First-principles data

compound  symmetry  system  method  remark  result
ferroelectric orthorhombic ZrO2  -  phosphorus atom occupying an oxygen lattice site (P_{O}), substitutional site 4a, first coordination shell 3 × Zr and 1 × O, average site-to-neighbour distance 2.23 Å  DD-RSH-CAM  a further charge may be stable; this method missed its lab check  maximum stable charge state, q_max 5 e; lowest value of q among the stable charge states -1 e
Si–N bond cleavage in the silicon nitride cluster model SiF3-N(SiH3)2 by HF with H3PO4 in aqueous solution  -  reactants plus 3 explicit H2O, preformed etchant complex conc. 1 M, associative mechanism, alt. to lowest path found  PBE0-D3(BJ)/SMD//B3LYP-D4  this method missed its lab check; ωB97M-V's Si-N barriers are far below those from measured etch rates  effective activation Gibbs energy at 25 °C (maximum rise above the lowest preceding minimum, reactants included) 50.1 kJ/mol
amorphous In-Ga oxide (In:Ga = 1:2)  -  O atom (bonded to 1 In and 2 Ga; 2.70 Å from the defect) at interstitial H (charge -1; as a hydroxyl; nearest metals Ga at 2.4 Å, In at 2.5 Å, In at 2.8 Å, Ga at 2.9 Å and Ga at 3.0 Å)  r2SCAN  such values missed their lab check; a learned potential made the glass; it may ionize in a larger cell; metals trap two of the electrons, and in HSE06 such forms are almost never as stable as charge +1  NQCC C_Q for ¹⁷O 5.34 MHz; quadrupole asymmetry parameter η 0.20
an isolated pair of neutral Na and Kr atoms  -  lowest electronic state found, spin-unrestricted  scalar-relativistic r²SCAN  -  S² expectation value at an internuclear distance of 1.1 Å 0.75; S² expectation value at an internuclear distance of 1.2 Å 0.75; S² expectation value at an internuclear distance of 1.3 Å 0.75; S² expectation value at an internuclear distance of 1.4 Å 0.75; S² expectation value at an internuclear distance of 1.5 Å 0.75; S² expectation value at an internuclear distance of 1.6 Å 0.75
freestanding (100)-oriented film of rocksalt MgO (Fm-3m, 7 cation layers thick)  -  uncovered surfaces, 3×3 periodic cell  r²SCAN on r²SCAN+rVV10 geometries  not checked against measurements  surface energy σ (mean of both faces) 1.09 J/m²; energy relative to the bulk rock salt (Fm-3m) phase 171.2 meV per cation; absolute vacuum-level difference between the two surfaces 0.00 eV
gaseous Hf(OSiF(OSiH3)2)Cp2Cl  -  -  ωB97X-D3(BJ)  -  electric dipole magnitude 4.63 D
low-density amorphous structure of InGaZnO4 at 4.75 grams per cubic centimetre  -  Ga atom (bonded to 4 O; 3.34 Å from the defect) at interstitial H (charge +1; as a hydroxyl; nearest metals Ga at 2.4 Å, Zn at 2.5 Å, Zn at 2.7 Å, Zn at 2.7 Å and Zn at 3.2 Å)  r2SCAN  not checked against measurements; a learned potential made the glass; without the cell's charged background, about 0.2 eV higher per unit of positive charge; with the core hole its sign may differ  initial-state chemical shift of the Ga 1s binding energy from its mean in the defect-free film 0.25 eV; Ga 1s binding energy shift without final-state effects, relative to the same atom in the absence of the defect 0.21 eV
scission of surface-bound SiCl2N(CH3)2 into surface-bound N(CH3)2 and SiCl2 on the Ni/Si termination of NiSi(111)  -  -  harmonic transition-state theory on r²SCAN+rVV10//rev-vdW-DF2  the same calculation in rev-vdW-DF2 missed its lab check on barriers  log10(k_f/s⁻¹) at 200 °C 5.6; log10(k_f/s⁻¹) at 300 °C 7.1; log10(k_f/s⁻¹) at 400 °C 8.1; log10 of the site-normalized backward rate constant in s⁻¹ at unit coverages, 300 °C 5.6
a stack of MoS2, WS2 and MoS2 (bottom to top) in AbA BcB CbC stacking  -  sites lettered from the bottom, anions in capitals, strained to a common lattice  HSE06-D3(BJ) on r²SCAN+rVV10 geometries  not checked against measurements  Δφ (electrostatic potential in vacuum, above minus below) -49.3 mV; out-of-plane polarization P_2D (positive upward) -0.437 pC/m
CH3O adlayer on Al-terminated Al3Ti(110)  -  slab cell with a surface area of 1.4 nm²  rev-vdW-DF2  the surface itself rearranges; at best metastable in rev-vdW-DF2; may be far too high, as forms that rebuild the surface were set aside  Φ at 13.6 adsorbates per nm² 2.64 eV
surface-bound SiHF3 on silicon-terminated Mo3Si(110)  -  -  rev-vdW-DF2  this method missed its lab check on binding energies  adsorption Gibbs free energy ΔG_ads(T, p) at T = 200 °C and p = 10 Pa, harmonic approximation 0.44 eV; adsorption Gibbs free energy ΔG_ads(T, p) at T = 300 °C and p = 10 Pa, harmonic approximation 0.69 eV; adsorption Gibbs free energy ΔG_ads(T, p) at T = 400 °C and p = 10 Pa, harmonic approximation 0.94 eV
α-cristobalite SiO2(101) surface with 4.9 single silanol groups/nm²  -  reaction O-SiHCl2* + NH2 → O-SiCl2* + NH3 (hydrogen abstraction by a radical; following O-H* + SiHCl3 → O-SiHCl2* + HCl; the grafted Si is bonded to one O of the surface), A_cell = 1.63 nm²  transition-state theory on rev-vdW-DF2//r²SCAN+rVV10  not checked against measurements; depends by tenths of an eV on whether the radical is hydrogen-bonded; depends on whether the radical takes a hydrogen bond  log10 reaction rate (s⁻¹ per free site, from the gas, 1 Torr, 100 °C) 4.6; log10 reaction rate (s⁻¹ per free site, from the gas, 1 Torr, 200 °C) 4.5; log10 reaction rate (s⁻¹ per free site, from the gas, 1 Torr, 300 °C) 4.4; log10 reaction rate (s⁻¹ per free site, from the gas, 1 Torr, 400 °C) 4.4
perovskite SrTiO3 with 3 Ti replaced by Hf in a supercell of 8 formula units  -  stress-free P1 structure, one SQS configuration, axes of the pseudocubic cell with a ≤ b ≤ c  PBEsol on r²SCAN+rVV10 geometries  not checked against measurements  a-axis Born effective charge averaged over the Ti atoms 6.43 e; average Born dynamical charge of Ti along b 6.44 e; mean Z*_cc(Ti) 6.27 e; a-axis Born effective charge averaged over the O atoms -2.93 e; average Born dynamical charge of O along b -2.93 e; mean Z*_cc(O) -2.98 e
Lu5Ge3  P63/mcm  r2SCAN-optimized geometry  LAK  -  ballistic conductance per unit area across the (0001) plane 0.225 ×10¹⁵ S/m²; ballistic conductance per unit area across the (10-10) plane 0.182 ×10¹⁵ S/m²; ballistic conductance per unit area across the (11-20) plane 0.183 ×10¹⁵ S/m²; ballistic conductance per unit area across the (10-11) plane 0.214 ×10¹⁵ S/m²
metal-insulator-metal stack (monoclinic HfO2(010), W(110) electrodes, O excess of 5.6 atoms/nm²)  -  added N atom (bonded to 2 W at 2.03 to 2.14 Å and 2 Hf at 2.13 to 2.15 Å; 1.7 Å into the monoclinic HfO2(010) from the electrode's outer plane) at N on O's site (1.7 Å into the monoclinic HfO2(010) from the electrode's outer plane) in a stack  PBEsol ΔSCF on r²SCAN geometries  atoms' shifts narrowly missed their lab check; one small model of the interface; the oxide's binding energies are probably too high  N 1s XPS peak position in binding energy (E_F = 0, calibrated to one measured peak) 396.83 eV
the gas-phase dissociative ionization e⁻ + GeO(OH) → Ge(OH) + O⁺ + 2 e⁻  -  -  CCSD(T)//ωB97X-D3(BJ)  not checked against measurements  minimum energy thermochemically required for the reaction at 0 K 17.63 eV